With HSE06-D3(BJ)//r2SCAN+rVV10, we obtain for the reaction O-GaEt2* + H2O2 → O-GaEt(OOH)* + C2H6 (co-reactant's ligand exchange; following O-H* + GaEt3 → O-GaEt2* + C2H6; the grafted Ga is bonded to one O and one OH of the surface) on α-cristobalite SiO2(101) with 4.9 single silanols per nm² (1.63 nm² cell) (remark: not checked against measurements; includes a rearrangement of the surface) an adsorption energy before reaction (negative if bound) of -0.79 eV.